{"compound": "Mo", "space_group": "Im3̄m", "system": "decohesion at a (100) layer of ruthenium atoms substituting for molybdenum, 2.52 Ru per nm² or 1 per 4 primitive cells of the plane, neutral cell, cut between atomic planes 1.58 Å apart", "method": "r2SCAN meta-GGA", "remark": "r2SCAN probably overstates the clean faces' magnetism", "largest atomic magnetic moment (at a rigid opening of 2.2 Å) [μB]": 0.68, "largest atomic magnetic moment (rigidly separated, far apart) [μB]": 0.70}
{"compound": "Si", "space_group": "Fd3̄m", "system": "decohesion at a (111) layer of germanium atoms substituting for silicon, 3.9 Ge per nm² or 1 per 2 primitive cells of the plane, neutral cell, cut between atomic planes 2.36 Å apart", "method": "r2SCAN meta-GGA", "largest atomic magnetic moment (at a rigid opening of 1.4 Å) [μB]": 0.12, "largest atomic magnetic moment (at a rigid opening of 2.2 Å) [μB]": 0.29, "largest atomic magnetic moment (rigidly separated, far apart) [μB]": 0.31}
{"compound": "beryllium selenide BeSe", "space_group": "F4̄3m", "system": "decohesion between adjacent (100) planes, cut between atomic planes 1.29 Å apart, with Se outermost on one side and Be on the other", "method": "r2SCAN meta-GGA", "largest atomic magnetic moment (at a rigid opening of 1.9 Å) [μB]": 0.15, "largest atomic magnetic moment (at a rigid opening of 2.6 Å) [μB]": 0.22, "largest atomic magnetic moment (at a rigid opening of 3.6 Å) [μB]": 0.24}
{"compound": "niobium silicide NbSi₂", "space_group": "P6₂22", "system": "free-standing (101̄1) nanofilm (thickness 0.43 nm), 11 atomic layers, both faces Si-terminated and cut 0.67 Å above the next Si layer", "method": "PBEsol on rescaled r2SCAN geometries", "remark": "the relaxation wasn't fully converged; functionals differ widely on its moments", "largest atomic magnetic moment [μB]": 0.11, "lowest atomic magnetic moment (negative if opposed to the largest) [μB]": 0.00, "net sum of the atomic magnetic moments (per 11-atom cell) [μB]": 0.17}
{"compound": "Al2O3", "space_group": "R-3c", "system": "cleavage through a sheet of interstitial H in the (01-12) plane, corundum-type structure, 2.05 H per nm² or 1 per 2 primitive cells of the plane, neutral cell, cut between atomic planes 1.35 Å apart, with O outermost on both sides", "method": "r2SCAN meta-GGA", "largest atomic magnetic moment (at a rigid opening of 0.25 Å) [μB]": 0.36, "largest atomic magnetic moment (at a rigid opening of 0.4 Å) [μB]": 0.35, "largest atomic magnetic moment (at a rigid opening of 0.45 Å) [μB]": 0.35, "largest atomic magnetic moment (at a rigid opening of 0.65 Å) [μB]": 0.34, "largest atomic magnetic moment (at a rigid opening of 0.9 Å) [μB]": 0.32, "largest atomic magnetic moment (at a rigid opening of 1.4 Å) [μB]": 0.30}
{"compound": "iridium silicide IrSi", "space_group": "Pnma", "system": "free-standing (101) nanofilm (thickness 1.66 nm), 24 atomic layers, both faces Ir-terminated and cut 0.21 Å above the next Si layer", "method": "RPBE on rescaled r2SCAN geometries", "remark": "functionals differ widely on its moments", "largest atomic magnetic moment [μB]": 0.00}
{"compound": "Ru", "space_group": "P6₃/mmc", "system": "free-standing (112̄0) nanofilm (thickness 0.68 nm), 5 atomic layers, with 5 N atoms/nm² adsorbed in an ordered layer on the top face", "method": "RPBE on rescaled r2SCAN geometries", "remark": "functionals differ widely on its moments", "largest atomic magnetic moment [μB]": 0.43, "lowest atomic magnetic moment (negative if opposed to the largest) [μB]": -0.04, "net sum of the atomic magnetic moments (per 11-atom cell) [μB]": 0.80}
{"compound": "Ru2Si", "space_group": "Pnma", "system": "free-standing 0.58 nm diameter [001] nanowire, 15 atoms per repeat, as Ru10Si5", "method": "PBEsol on rescaled r2SCAN geometries", "remark": "partly reconstructed from the ideal cut; functionals differ widely on its moments", "largest atomic magnetic moment [μB]": 0.14, "lowest atomic magnetic moment (negative if opposed to the largest) [μB]": -0.04, "net sum of the atomic magnetic moments (per 15-atom cell) [μB]": 0.41}
{"compound": "Mo3Al", "space_group": "Pm-3n", "system": "free-standing 0.97 nm diameter [100] nanowire, 24 atoms per repeat, as Al6Mo18", "method": "RPBE on rescaled r2SCAN geometries", "remark": "functionals differ widely on its moments", "largest atomic magnetic moment [μB]": 0.37, "lowest atomic magnetic moment (negative if opposed to the largest) [μB]": -0.06, "net sum of the atomic magnetic moments (per 24-atom cell) [μB]": 1.58}